compound	space group	theory	result
Li3AgSi2O6	No. 4	DFT-PBEsol	hole mass (harmonic mean over directions) 3.186 m_e
ordered Ti0.75Hf0.25Zn	No. 123	DFT-r2SCAN	density 7.661 g/cm³; mean distance to the nearest neighbour 2.720 Å; lattice constant a 3.165 Å; lattice constant c 12.62 Å; mean distance from the Ti site to its 8 nearest neighbours 2.706 Å